Calculated properties

According to DFT-r2SCAN, CaZr2Rh3 in P4/mmm has a volume of 18.8 Å³ per atom.
At the HSE06, on the structure from r2SCAN+U level, Ca2CuO3 in Immm shows an electronic permittivity of 4.15.
At the Eliashberg theory (on r2SCAN's linear response, with PBEsol's spin-orbit correction) level, Hf5In in P4/mmm (spin-orbit: if heavy) shows a coherence length without defects in r2SCAN, with any correction for spin-orbit coupling of 279 nm and a product of λ and the phonons' mean square energy in r2SCAN, with any correction for spin-orbit coupling of 72 meV².
At the DFT-r2SCAN level, YScSe3 in Cmcm shows a density of 5.20 g/cm³, an energy above competing phases of 23 meV/atom and a cohesive energy of 5.21 eV/atom.
At the r2SCAN+rVV10 level, Sc7In3 in Immm (remark: the magnetic order is undecided) shows a net magnetic moment of 0.38 μB per atom.
According to Eliashberg theory (on r2SCAN's linear response, with PBEsol's spin-orbit correction), Hf6CoBi2 in P-62m has a Sommerfeld coefficient γ in r2SCAN, with any correction for spin-orbit coupling of 18.64 mJ/(mol K²), a superconducting temperature by anisotropic Eliashberg theory in r2SCAN, with any correction for spin-orbit coupling of 1.3 K, an electron-phonon coupling λ of 0.57, a superconducting temperature by isotropic Eliashberg theory of 1.2 K, a London penetration depth without defects in r2SCAN, with any correction for spin-orbit coupling of 77 nm and a coherence length without defects of 274.8 nm.
According to MPB, on r2SCAN with the gap of HSE06, SrGe4O9 in P321 has a shortest wavelength at which a waveguide's dispersion is anomalous of 622 nm.
According to r2SCAN+rVV10, ScSbTe3(11-20) surface in R3m has a surface energy of 0.64 J/m².